sodium copper telluride (NaCuTe) (P4/nmm, no. 129); r²SCAN+rVV10; density 5.37 g/cm³; energy above competing phases 28 meV/atom; cohesive energy 3.15 eV/atom
tantalum molybdenum carbide (Ta₃Mo₃C) (P4/mmm, no. 123); r²SCAN; density 13.39 g/cm³; energy above competing phases 47 meV/atom; cohesive energy 7.24 eV/atom; states at Fermi level 0.45 per eV per atom
Fe3TaSe5 (Pm); r²SCAN+rVV10; density 6.28 g/cm³; energy above competing phases 41 meV/atom; cohesive energy 4.60 eV/atom; states at Fermi level 0.22 per eV per atom
MnFeHfN3 (Pmn21); r²SCAN; net moment 0.0 μB per atom
Fe₆CoPt intermetallic (Pm3̄, no. 200), (221) surface plane; r²SCAN; surface energy 2.4 J/m²
copper magnesium oxide (CuMgO₂) (P4/mmm, no. 123); r²SCAN+U; volume 10 Å³ per atom
TiVB4 (P6/mmm); r²SCAN; energy of formation -0.9 eV per atom
HfLa₃LiO₉Ti (P1̄, no. 2); r²SCAN; energy of formation -3.6 eV per atom
lithium yttrium iron telluride (LiYFe₂Te₄) (P2/m, no. 10); r²SCAN; largest atomic moment 3.44 μB; magnetisation 0.00 T; lead of parallel spins over the best other order -35.3 meV per magnetic atom
potassium iron cobalt arsenide (K₃Fe₂Co₄As₆) (C2/m, no. 12); r²SCAN; bulk modulus 37 GPa
SbSe₃ (P2₁/m, no. 11); r²SCAN+rVV10; energy of formation -0.1 eV per atom
Fe3GaO4F4 (Pm); r²SCAN+U; gain of a spin spiral over the lowest collinear order 9.2 meV per magnetic atom; twist of the spin spiral 316 ° per nm; period of the spin spiral 11 Å; angle from collinear of the spiral's nearest spins that turn 84 °